Ca₂CdI₆ (C2/m) by LDA (VWN) → reciprocal of the direction-averaged inverse hole effective mass 0.795 m_e